Calculated properties

r2SCAN with semicore states gives an O atom (bonded to 1 In and 2 Ga at 1.82 to 2.25 Å) in amorphous indium-gallium oxide (3:1 In:Ga) (defect-free, quenched sample 2) (remark: such values missed their lab check; a learned potential made the glass) a ¹⁷O QCC (C_Q) of 5.28 MHz.
LAK on r2SCAN geometries gives an O atom (bonded to 1 In, 1 Ga and 1 Zn at 1.83 to 2.08 Å) in amorphous multicomponent oxide with In, Ga and Zn cations in a mole ratio of 1:1:4 (defect-free, quenched sample 1) (remark: such values missed their lab check; a learned potential made the glass; the sign means little, as η is near 1) a ¹⁷O QCC (C_Q) of 3.82 MHz.
HSE06 on r2SCAN geometries gives an O atom (bonded to 2 In and 1 Zn; 3.89 Å from the defect) at an O vacancy holding one H (charge +1; as H on metal; the missing O was bonded to 2 In and 1 Ga; nearest metals Ga at 1.7 Å, In at 2.1 Å, Zn at 3.3 Å, In at 3.4 Å and In at 3.6 Å) in underdense amorphous InGaZnO4 of density 4.75 g/cm³ (remark: such values missed their lab check; a learned potential made the glass; includes a lasting rearrangement of the glass) a ¹⁷O QCC (C_Q) of 5.64 MHz.
r2SCAN with semicore states gives an O atom (bonded to 2 In and 1 Ga at 1.89 to 2.10 Å) in amorphous indium-gallium oxide (1:2 In:Ga) (defect-free, quenched sample 2) (remark: such values missed their lab check; a learned potential made the glass) a ¹⁷O QCC (C_Q) of 5.04 MHz.
HSE06 on r2SCAN geometries gives an O atom (bonded to 3 In and 1 Ga; 3.94 Å from the defect) at interstitial H (charge +1; as a hydroxyl; nearest metals Ga at 2.4 Å, In at 2.6 Å, Zn at 2.6 Å, Ga at 2.8 Å and In at 3.1 Å) in amorphous multicomponent oxide with In, Ga and Zn cations in a mole ratio of 3:2:1 (remark: such values missed their lab check; a learned potential made the glass) a ¹⁷O QCC (C_Q) of 2.59 MHz.
r²SCAN gives an O atom (bonded to 4 Ga; to 3 Ga without the defect; 3.09 Å from the defect) at interstitial H (charge -1; as a hydroxyl; nearest metals Ga at 2.6 Å, Ga at 2.6 Å, Ga at 2.8 Å, Ga at 2.8 Å and Ga at 2.9 Å) in amorphous Ga2O3 (a-Ga2O3) (remark: such values missed their lab check; a learned potential made the glass; metals trap two of the electrons, and in HSE06 such forms are almost never as stable as charge +1; the sign means little, as η is near 1) a ¹⁷O QCC (C_Q) of 1.96 MHz and an asymmetry parameter η of the electric field gradient tensor of 0.94.
HSE06 on r2SCAN geometries gives an O atom (bonded to 1 Ga and 2 Zn; 3.55 Å from the defect) at an O vacancy (charge 0; the missing O was bonded to 1 In and 2 Ga; nearest metals Ga at 1.2 Å, In at 1.9 Å, Ga at 2.1 Å, Ga at 3.3 Å and Zn at 3.4 Å) in amorphous multicomponent oxide with In, Ga and Zn cations in a mole ratio of 2:1:2 (remark: such values missed their lab check; a learned potential made the glass; it may ionize in a larger cell) a ¹⁷O QCC (C_Q) of 5.45 MHz.
HSE06 on r2SCAN geometries gives an O atom (bonded to 3 Ga; 2.93 Å from the defect) at an O vacancy holding one H (charge +1; as H on metal; the missing O was bonded to 3 Ga; nearest metals Ga at 1.7 Å, Ga at 2.7 Å, Zn at 3.2 Å, Ga at 3.3 Å and Zn at 3.5 Å) in amorphous In-Ga-Zn oxide (In:Ga:Zn = 1:2:1) (remark: such values missed their lab check; a learned potential made the glass) a ¹⁷O QCC (C_Q) of 5.15 MHz.
LAK on r2SCAN geometries predicts that an O atom (bonded to 4 Zn; 3.23 Å from the defect) at an O vacancy (charge +2; the missing O was bonded to 4 Zn; nearest metals Zn at 2.4 Å, Zn at 2.5 Å, Zn at 2.5 Å, Zn at 2.7 Å and Zn at 3.6 Å) in amorphous gallium-zinc oxide (1:5 Ga:Zn) (remark: such values missed their lab check; a learned potential made the glass) has a ¹⁷O QCC (C_Q) of 1.13 MHz.
LAK on r2SCAN geometries predicts that an O atom (bonded to 2 In and 2 Zn; 2.40 Å from the defect) at an O vacancy holding two H (charge 0; as two H on metals; the missing O was bonded to 1 In, 1 Ga and 1 Zn; nearest metals Zn at 1.9 Å, Ga at 1.9 Å, In at 2.3 Å, Zn at 3.4 Å and Zn at 3.5 Å) in amorphous multicomponent oxide with In, Ga and Zn cations in a mole ratio of 5:1:6 (remark: such values missed their lab check; a learned potential made the glass) has a ¹⁷O QCC (C_Q) of 3.68 MHz.
r²SCAN gives an O atom (bonded to 2 In and 2 Zn at 1.97 to 2.18 Å) in amorphous indium-zinc oxide (1:1 In:Zn) (defect-free, quenched sample 1) (remark: such values missed their lab check; a learned potential made the glass) a ¹⁷O QCC (C_Q) of -1.38 MHz and an asymmetry parameter η of the electric field gradient tensor of 0.37.
HSE06 on r2SCAN geometries gives an O atom (bonded to 3 In and 1 Zn; 3.08 Å from the defect) at an O vacancy holding two H (charge 0; as two H on metals; the missing O was bonded to 1 In and 3 Zn; nearest metals Zn at 1.9 Å, Zn at 2.1 Å, In at 2.1 Å, Zn at 2.8 Å and Zn at 3.3 Å) in amorphous multicomponent oxide with In, Ga and Zn cations in a mole ratio of 3:1:1 (remark: such values missed their lab check; a learned potential made the glass) a ¹⁷O QCC (C_Q) of -2.26 MHz.